First-principles data

Co4Ir2Ni3 in C2/m
functional: PET-OMat-S (machine-learned potential)
Hill-averaged shear modulus GH: 105.8 GPa
VRH-averaged elastic modulus E: 255.8 GPa
maximum zone-centre phonon frequency ω_max of the modelled cell: 255.5 1/cm
energy relative to the composition-weighted average of Ir₂Ni and Co₂Ni in their P-3m1 forms: 18.04 meV atom⁻¹
Voigt-Reuss-Hill Poisson ratio ν_VRH: 0.209
isotropic aggregate VP: 4.789 km/s

Ti₅Ir in P4/mmm
functional: PET-OMAD-S (machine-learned potential)
bulk elastic modulus: 123 GPa

RhAu₂Zn₄ in I4/mmm
functional: PET-OMat-S (machine-learned potential)
volume: 17 A^3/atom

ordered Sr₁.₇₅Ca₀.₂₅P in R3m
functional: r2SCAN meta-GGA
volume: 42 A^3/atom

CuGaSTe in P-3m1
functional: HISS+SOC
calculated band gap: 0.0 eV

1T-HfS₂, [1-100], [11-20] shear strain component = +4.5%
functional: rVV10
remark: doubtful
c-axis κ_lat at 300 K: 3.008 W m⁻¹ K⁻¹

RbIBr₂ in R-3m, constrained to the KIBr₂ lattice
functional: r2SCAN meta-GGA
low-frequency dielectric constant: 5

α-quartz SiO₂ in P3₂21, [1-100], [0001] shear strain component = +4.5%
functional: rigid-ion Morse (force field)
min. optical phonon freq. at Γ (imag. as negative): 158.6 1/cm

rock-salt InN in Fm-3m, -1.5% [110] uniaxial strain
functional: r2SCAN meta-GGA
calculated band gap: 0.4 eV
observed: InN (phase not stated): band gap = 0.7 eV (298 K, low doping, approximate)

ordered SrBr₀.₇₅Cl₁.₂₅ in Pm, [100], [010] shear strain component = +5.4%
functional: r2SCAN meta-GGA
low-frequency dielectric constant: 6

HgP₂ in P6₃/mmc
functional: DFT (PBEsol)
volume: 21 A^3/atom

Ag₂Cu₃Ge in R-3m
functional: r2SCAN+SOC
calculated band gap: 0.0 eV

Zr₂N₂Se in P6₃/mmc, at p = 8 GPa
functional: r2SCAN meta-GGA
remark: without LO-TO splitting
highest-frequency Γ mode without LO–TO splitting: 664 1/cm

L12 AuNi₃
functional: MACE-MPA-0 (machine-learned potential)
isotropic aggregate VP: 4.738 km/s
transverse wave speed cT in a polycrystalline solid: 2.490 km/s
θD from elastic constants: 355.6 K

LiLuTe₂ in P-3m1
functional: r2SCAN+D3(BJ)-ATM
low-frequency dielectric constant: 17

TiTaPtAl5 in Pmm2
functional: PET-OMat-S (machine-learned potential)
remark: without LO-TO splitting
highest-frequency Γ mode without LO–TO splitting: 362 1/cm

RbInO₂ in R-3m, +1.5% [0001] uniaxial strain
functional: r2SCAN meta-GGA
lattice parameter along the a axis: 3.344 angstrom
c-axis lattice parameter: 19.51 angstrom
volumetric mass density: 6.125 g cm⁻³
average nearest-neighbor distance ⟨dNN⟩: 2.396 angstrom
shortest Rb–neighbor distance in the first coordination shell: 2.865 angstrom
first-shell Rb bond distance (max.): 2.865 angstrom

Sr2Ni2SiGe5 in Amm2
functional: r2SCAN meta-GGA
volumetric mass density: 6.086 g cm⁻³
average nearest-neighbor distance ⟨dNN⟩: 2.526 angstrom
lattice parameter along the a axis: 6.148 angstrom
length of lattice vector b: 6.151 angstrom
c-axis lattice parameter: 9.870 angstrom
average distance from Si to its 4 nearest neighbors: 2.566 angstrom

NbRuCuAl in F-43m
functional: SevenNet-l3i5 (machine-learned potential)
Hill-averaged shear modulus GH: 25.83 GPa
VRH-averaged elastic modulus E: 74.61 GPa
Voigt-Reuss-Hill Poisson ratio ν_VRH: 0.444

Ga5As4Sb in R3m
functional: DFT-LDA
E_form: -0.3 eV atom⁻¹

PtAuAgIn in P42/mmc
functional: OFR2
volume: 17 A^3/atom

TiTaNi₂Si₂ in Amm2
functional: MACE-MPA-0 (machine-learned potential)
remark: doubtful: it relaxed to a cell whose proportions differ from the given one's by over 8%
volume: 14 A^3/atom

B₃PAsSb in Imm2, at p = 3 GPa
functional: r2SCAN meta-GGA
lattice parameter along the a axis: 3.402 angstrom
length of lattice vector b: 3.406 angstrom
c-axis lattice parameter: 14.56 angstrom
volumetric mass density: 5.122 g cm⁻³
average nearest-neighbor distance ⟨dNN⟩: 2.055 angstrom
shortest P–neighbor distance in the first coordination shell: 2.002 angstrom

CuAu-ordered InGaP2 in P-4m2, 1 + 1 superlattice
functional: HSE06 hybrid DFT
calculated band gap: 1.8 eV
observed: Ga0.5In0.5P (alloy, F-43m): band gap = 1.9 eV (298 K, direct, random alloy (disordered Ga/In))